Task: estimate the r2SCAN on r2SCAN+rVV10 geometries result for a Hf atom (in CH4Cl2HfN; bonded to N and 2 Cl, and to 2 O of the surface) of the adsorbed product of the step O-HfCl3* + MeNH2 → O-HfCl2(NHMe)* + HCl (earlier: HfCl4 binds at O-H and loses Cl as HCl) on α-cristobalite SiO2(101) slab with single (Q3) silanols at a coverage of 4.9 nm⁻² (adsorbate coverage of 0.61 per nm²) (remark: the product may have lower forms).
Answer: ground-state partial charge on Hf from Bader analysis 2.48 e, atoms-in-molecules (AIM) charge on Hf with the core vacancy present and its charge counted 2.54 e and increase in the adsorbate's Bader electron population with the core hole (an overestimate of the charge transfer) 0.29

Task: estimate the PW6B95-D3(BJ)//ωB97X-D3(BJ) result for the reactant complex of the gas-phase protolysis BCl3 + HCOOH → BCl2OCHO + HCl (singlet) (remark: not checked against measurements).
Answer: H_rel (298 K, separated reactants as zero) -34.8 kJ/mol

Q: What does rev-vdW-DF2 give for HCl adsorbed on Si-terminated CoSi2(111) precovered with 2.0 Co(Cp) per nm² (in-plane cell area 1.49 nm²)?
A: The net Bader charge of the adsorbate is -0.20 e, the ΔΦ_ads is 0.25 eV and the highest unscaled harmonic adsorbate frequency ω_max is 1521 1/cm.

Q: What does r²SCAN give for a water interstitial (H2O or 2 OH) in amorphous In-Ga-Zn oxide of atomic ratio In:Ga:Zn = 1:3:6 (at a site beside a void where it rests at charge 0 as two hydroxyls, with O bonded to Ga at 1.86 Å, Ga at 1.90 Å, and O bonded to Zn at 1.97 Å, Zn at 2.04 Å, Zn at 2.07 Å) (remark: a learned potential made the glass; not checked against measurements, and a related check on crystals missed; one site in one model)?
A: The energy difference ΔE (two hydroxyls minus intact molecule) is -1.11 eV.

Task: estimate the GGA-PBEsol result for Ti on Zr's site in a stack of monoclinic ZrO2(010) between TiN(001) electrodes with 5.5 more O per nm² (in m-ZrO2, 3.1 Å from the outermost atomic plane of the electrode at interface 1, coordinated by 7 O, 9.2×10¹³ cm⁻²) (remark: one site in one model; not checked against measurements).
Answer: formation energy at the electrode's Fermi level (against hcp Ti and hcp Zr) 1.32 eV

Task: estimate the HSE06 on r2SCAN geometries result for an O atom (bonded to 1 In and 2 Ga at 1.85 to 2.17 Å) in amorphous In-Ga-Zn-O (In:Ga:Zn = 5:1:6) (non-defective cell, melt-quench realization 3) (remark: such values missed their lab check; a learned potential made the glass).
Answer: nuclear quadrupole coupling constant C_Q of ¹⁷O 5.89 MHz

Q: What does harmonic transition-state theory on optB88-vdW//rev-vdW-DF2 give for the decomposition of chemisorbed or physisorbed CH3N(CH2)CH3 to surface-bound CH3N(CH)CH3 and H on Al/Rh-terminated RhAl(110) (remark: the same calculation in rev-vdW-DF2 missed its lab check on barriers)?
A: The decadic logarithm of the forward rate coefficient in s⁻¹ at 200 °C is 5.8, the decadic logarithm of the forward rate coefficient in s⁻¹ at 300 °C is 7.1, the decadic logarithm of the forward rate coefficient in s⁻¹ at 400 °C is 8.0 and the log₁₀(k_−1/s⁻¹), reverse step, per site with θ = 1 for each reacting adsorbate, T = 300 °C is 6.5.

Task: estimate the rev-vdW-DF2 result for the decomposition of chemisorbed or physisorbed Al(CH3)2Cl2 to surface-bound Al(CH3)2Cl and Cl on Al/Ir-terminated IrAl(110).
Answer: breaking Al-Cl bond distance at the TS 2.93 angstrom, magnitude of the TS imaginary frequency with the slab atoms held fixed 50 1/cm, net Bader charge of the adsorbate at the transition state -0.28 e and ZPE correction to E_a,fwd -0.01 eV

Q: What does r2SCAN+rVV10 give for MoCl5 adsorbed on a full inhibitor layer of butanethiol (bound by BuSH → C4H9S* + ½ H2; 5.6 per nm²), less one molecule per cell, on bare TiN(100) (1.78 nm² cell) (remark: the adsorbed precursor is ionized, so this holds only at about one per cell; the reference layer relaxed to a lower form)?
A: The nearest-neighbour distance from the molecule's Cl to inhibitor H is 2.68 angstrom, the height of the precursor's Mo relative to the undisturbed layer's topmost non-H atom is 2.0 angstrom and the net Bader charge on the adsorbed molecule is -0.57 e.

Q: What does HSE06 on r2SCAN+rVV10 geometries give for 2H-MoS2 (P63/mmc) with As on 6.25% of the S sites (2.3×10²¹ cm⁻³) (bulk layered crystal, periodic array of neutral dopants, at the undoped r2SCAN+rVV10 lattice, no spin-orbit coupling) (remark: not checked against measurements)?
A: The ratio of free-hole concentration to dopant concentration is 1 and the calculated band gap E_g of the undoped host is 1.489 eV.

Q: What does r2SCAN+rVV10 give for a 4-atom Cu cluster on Si(100)-(2×1), with one NH2 and one H on each dimer, and every NH2 on the same side of the row (lowest form found, unreacted with the surface) (remark: this method missed its lab check; an atom lies within the surface; rests on an intact structure that is metastable against reacting with the surface)?
A: The energy per metal atom referenced to the bulk phase of the metal is 1.23 eV, the cluster binding energy per atom with respect to atoms in vacuum (> 0 if bound) is 2.91 eV and the E_frag (2 + 2 atoms, fragments adsorbed) is 0.88 eV.

Task: estimate the transition-state theory on optB88-vdW//r2SCAN+rVV10 result for the reaction N-H* + Hf(MeCp)2Me(OMe) → N-Hf(MeCp)2(OMe)* + CH4 (Hf(MeCp)2Me(OMe) = methoxo(methyl)bis(methylcyclopentadienyl)hafnium) at a full inhibitor layer of butanal (bound by butanal → C4H8O*; 0.9 per nm²) on amorphous Si3N4 surface with 4.3 NH2 nm⁻² and 4.3 NH nm⁻² (10 Pa gas pressure, 1.16 nm² cell) (remark: not checked against measurements; its edge-sharing tetrahedra may be unusually reactive; one patch of a glass that a learned potential made; the slab has a lower form; with estimated vibrations).
Answer: E_a(from adsorbed state, 250 °C) in the Arrhenius rate law 1.03 eV, log10 of the forward rate constant from the adsorbed state (s⁻¹) at 250 °C 1.0, log k_b (base 10, backward reaction, s⁻¹) at 250 °C -3.9 and log10 of the reaction probability at 250 °C -5.3

Task: estimate the ωB97X-D3(BJ) result for gaseous IrMe(CO)4⁻ (doublet, anion of: tetracarbonyl(methyl)iridium).
Answer: Hirshfeld charge on Ir 0.00 e, Hirshfeld fragment charge of the CH3 ligand -0.23 e, minimum Hirshfeld charge on a single CO ligand -0.36 e, maximum Hirshfeld partial charge among the CO ligands -0.13 e, Hirshfeld atomic spin population of iridium 0.17 and Hirshfeld spin population of the methyl group 0.06

Q: What does r2SCAN+rVV10 give for Nb on free-standing graphene with an O_4 divacancy (O substituting rim carbons) (at its adsorption site)?
A: The atoms-in-molecules (AIM) charge on Nb is 1.54 e, the m_Hirshfeld(Nb) is 2.00 Bohr magnetons, the total magnetisation is 3 Bohr magnetons, the shortest Nb–O distance d_min is 2.03 angstrom and the shortest Nb–C distance d_min is 2.10 angstrom.

Q: What does DD-RSH-CAM give for a substitutional Be impurity at the Sc site (Be_Sc) in monoclinic ordered Sc0.125Al0.875N (space group Cm) (ordered phase of the alloy) (remark: a lower state may be missing; the carriers may be the host's own; a charge may not be stable; a further charge may be stable; this method missed its lab check)?
A: The highest stable charge q is 1 e.

Task: estimate the optB88-vdW//rev-vdW-DF2 result for CoAl(110) slab with Al/Co termination and a NO adsorbate layer (in-plane cell area 0.91 nm²) (remark: not checked against measurements).
Answer: mean energy of adsorption per adsorbed species at 1.1 nm⁻² (more negative = stronger binding, zero = unbound) -2.62 eV, mean energy of adsorption per adsorbed species at 4.4 nm⁻² (more negative = stronger binding, zero = unbound) -2.66 eV, mean energy of adsorption per adsorbed species at 6.6 nm⁻² (more negative = stronger binding, zero = unbound) -2.41 eV, mean energy of adsorption per adsorbed species at 8.8 nm⁻² (more negative = stronger binding, zero = unbound) -2.27 eV, mean energy of adsorption per adsorbed species at 9.9 nm⁻² (more negative = stronger binding, zero = unbound) -2.18 eV and mean energy of adsorption per adsorbed species at 13.2 nm⁻² (more negative = stronger binding, zero = unbound) -2.00 eV